Simulation summary

Crystal; System; Functional; Remark; Result
a shorted capacitor of polar (Pca21) Hf0.5Zr0.5O2 (111) between Ru(0001) electrodes; 6 cation planes thick, ordered alloy, hcp Ru strained to fit the film, abrupt single-domain model, polarization counted from cubic fluorite, with Si in place of all the outermost cations at its top interface; TASK on r²SCAN+rVV10 geometries; not checked against measurements; difference between the polarities in the two interfaces' mean electron barrier (polarized up minus down) 0.25 eV
short-circuited Mo(110)/Hf₀.₅Zr₀.₅O₂(001)/Mo(110) capacitor with a polar Pca2_1 film; 8-cation-layer ordered-alloy film, bcc-Mo electrodes strained to the film lattice, monodomain, sharp interfaces, P relative to cubic fluorite, top interface with 1/2 extra N per terminal cation; r²SCAN+rVV10; not checked against measurements; "difference between the polarities in the two interfaces' mean electron barrier (polarized up minus down) 0.11 eV; energy difference between the polarities (polarized up minus down) -0.20 J/m²; voltage on the top electrode that makes both polarities equally stable (to first order) 0.18 V"